When La$_5$Y$_2$Mg [Fmm2] is calculated with r²SCAN, the slope of ln(magnetic moment) vs. ln(volume) is 8.11 and the bulk modulus −V(∂P/∂V) is 27.7 GPa.
When Ac$_2$Zr$_2$O$_7$ [Fd$\bar{3}$m] is calculated with r²SCAN, the volume is 15.2 Å^3/atom.
When AgAuZn [Imm2] is calculated with r²SCAN, the ρλ product along the least favorable axis is 10.0 ×10⁻¹⁶ Ω m².
We ran r²SCAN on Mg$_2$Sb [P4/nmm] and found that its interband contribution to ε$_2$ at 3 eV is 17 and its interband contribution to ε$_2$ at 5 eV is 6.1.
We ran r²SCAN on WMnRh$_2$ [I4/mmm] and found that its principal component of the electric field gradient at the rhodium site is 1.06 ×10²¹ V/m² and its EFG asymmetry (Rh) is 0.01.
We ran r²SCAN + spin-orbit coupling on VFePt$_3$ [C2/c] and found that its magnetocrystalline anisotropy energy per unit volume is 3.71 MJ/m³, its magnetocrystalline energy is 0.83 meV per magnetic atom, its magnetocrystalline anisotropy field μ₀H_A is 24 T, its magnetic hardness parameter is 5.66, its BH_max limit is 29 kJ/m³ and its spin-only magnetisation is 0.38 T.
When YBi$_2$O$_4$Te [P4/mmm] is calculated with r²SCAN, the avg. Im ε$_{inter}$ for λ from 800 to 2500 nm is 1.6.
We ran r²SCAN+rVV10 on AgPd4Te8 [F-43m] and found that its volume is 27.4 Å^3/atom.
When C$_{13}$H$_9$NO$_4$ [P$\bar{1}$] is calculated with r²SCAN+rVV10, the theoretical smallest direct gap is 1.09 eV.
When MgHf2Rh2 [P4/mbm] is calculated with r²SCAN, the average net Bader charge per Mg atom is 1.45 e, the average net Bader charge per Hf atom is 1.50 e and the average net Bader charge per Rh atom is -2.22 e.
We ran r²SCAN+rVV10 on TlAt5 [Cm] and found that its theoretical smallest direct gap is 1.31 eV, its bandgap calculated with spin–orbit coupling (SOC) is 0.37 eV and its theoretical minimum direct band gap with spin-orbit coupling is 0.53 eV.
When InVBr$_4$ [C2/m] is calculated with r²SCAN+U+rVV10, the saturation magnetic polarisation J$_s$ is 0.14 T and the spin polarization at E$_F$ is 14 %.
We ran r²SCAN shifted to the HSE06 gap on Cs$_3$Mo$_2$O$_8$H [C2/m] and found that its refractive index in the long-wavelength limit is 1.76, its electronic contribution to the dielectric constant is 3.11, its index of refraction at 589 nm is 1.79, its Δn (long-wavelength limit) is 0.093, its optical birefringence at 589 nm is 0.100 and its Abbe number is 36.
We ran r²SCAN+rVV10 on K$_2$UNp$_2$S$_6$ [C2/m] and found that its convex hull distance ΔE$_{hull}$ is 41 meV atom⁻¹, its cohesive energy per atom is 5.17 eV/atom and its mass density is 5.09 g/cm³.
We ran r²SCAN on Ti$_3$NbMn$_2$ [P4/mmm] and found that its absorption cross section per unit volume of a small sphere in water from 400 to 700 nm is 11 μm²/μm³ and its absorption cross section per unit volume of a small sphere in water from 700 to 1350 nm is 4.6 μm²/μm³.
When PbPa$_2$F$_{11}$ [Ibam] is calculated with r²SCAN, the average net Bader charge per Pb atom is 1.71 e, the average net Bader charge per Pa atom is 3.15 e and the average net Bader charge per F atom is -0.73 e.